r2SCAN+rVV10, from the Fermi surface run on Sc4BI5 (C2/m) finished: ⟨ħω_p⟩ = 1.71 eV
r2SCAN+rVV10, from the Fermi surface run on LiBaGe2 (lithium barium germanide) (Pnma) finished: ⟨ħω_p⟩ = 2.91 eV
r2SCAN, from the Fermi surface run on TiRuB (P-62m) finished: ⟨ħω_p⟩ = 2.47 eV
r2SCAN, from the Fermi surface run on MoRuSi (Pnma) finished: ⟨ħω_p⟩ = 2.25 eV
r2SCAN, from the Fermi surface run on Y4BCF (R-3m) finished: ⟨ħω_p⟩ = 1.75 eV
r2SCAN+rVV10, from the Fermi surface run on AgTa4S8 (silver tantalum sulfide) (Pm) finished: ⟨ħω_p⟩ = 2.17 eV
r2SCAN, from the Fermi surface run on CuHfSiAs (P4/nmm) finished: ⟨ħω_p⟩ = 3.56 eV
r2SCAN+rVV10, from the Fermi surface run on Mo2BC (Cmcm) finished: ⟨ħω_p⟩ = 4.87 eV
r2SCAN, from the Fermi surface run on K-Au compound K2Au3 (Immm) finished: ⟨ħω_p⟩ = 4.21 eV
r2SCAN+rVV10, from the Fermi surface run on Li-Rh-Pt compound Li2RhPt (P-6m2) finished: ⟨ħω_p⟩ = 6.93 eV
r2SCAN+rVV10, from the Fermi surface run on MoIn4S2 (P3m1) finished: ⟨ħω_p⟩ = 5.56 eV
r2SCAN, from the Fermi surface run on UTc2 (R-3m) finished: ⟨ħω_p⟩ = 3.58 eV
r2SCAN, from the Fermi surface run on YRh2Si2 (yttrium rhodium silicide) (I4/mmm) finished: ⟨ħω_p⟩ = 4.33 eV
r2SCAN+rVV10, from the Fermi surface run on CaTl3O (calcium thallium oxide) (P4/mmm) finished: ⟨ħω_p⟩ = 6.39 eV
r2SCAN+rVV10, from the Fermi surface run on SrTl5PbH (strontium thallium lead hydride) (P4/nmm) finished: ⟨ħω_p⟩ = 4.99 eV
r2SCAN+rVV10, from the Fermi surface run on Ni2SbTe2 (P-3m1) finished: ⟨ħω_p⟩ = 4.43 eV
r2SCAN, from the Fermi surface run on Sc5Zr5Si6 (scandium zirconium silicide) (Amm2) finished: ⟨ħω_p⟩ = 1.78 eV
r2SCAN+rVV10, from the Fermi surface run on RbK2PtGe4 (rubidium potassium platinum germanide) (Pmmn) finished: ⟨ħω_p⟩ = 3.11 eV
r2SCAN+rVV10, from the Fermi surface run on TlTe (thallium monotelluride) (I4/mcm) finished: ⟨ħω_p⟩ = 2.26 eV
r2SCAN, from the Fermi surface run on Lu-Sc-Ru compound Lu3Sc3Ru2 (C2) finished: ⟨ħω_p⟩ = 1.65 eV
r2SCAN, from the Fermi surface run on Ba2Cd2P (barium cadmium phosphide) (R-3m) finished: ⟨ħω_p⟩ = 2.84 eV
r2SCAN, from the Fermi surface run on Fe-Ir compound FeIr3 (Pm-3m) finished: ⟨ħω_p⟩ = 5.01 eV
r2SCAN, from the Fermi surface run on V3B4 (Immm) finished: ⟨ħω_p⟩ = 4.87 eV
r2SCAN, from the Fermi surface run on transjordanite (dinickel phosphide) finished: ⟨ħω_p⟩ = 3.77 eV
r2SCAN+rVV10, from the Fermi surface run on Li-Pd-Bi compound Li4PdBi5 (P4/mmm) finished: ⟨ħω_p⟩ = 6.92 eV
PBE, from the Fermi surface run on Th-Tc-Al compound ThTc2Al3 (P6/mmm) finished: ⟨ħω_p⟩ = 4.85 eV
r2SCAN, from the Fermi surface run on CrB-type ZrAl (Cmcm) finished: ⟨ħω_p⟩ = 4.50 eV
r2SCAN, from the Fermi surface run on Hf3AsSe3 (P63/m) finished: ⟨ħω_p⟩ = 1.94 eV
r2SCAN, from the Fermi surface run on NaAg2Sb (Cmcm) finished: ⟨ħω_p⟩ = 3.76 eV
r2SCAN+rVV10, from the Fermi surface run on TiMo2NiB3 (titanium molybdenum nickel boride) (Cmcm) finished: ⟨ħω_p⟩ = 3.57 eV
r2SCAN+rVV10, from the Fermi surface run on Hf2BCl2 (P-3m1) finished: ⟨ħω_p⟩ = 3.98 eV
r2SCAN+rVV10, from the Fermi surface run on Zn2Sn4As5 (P-3m1) finished: ⟨ħω_p⟩ = 5.13 eV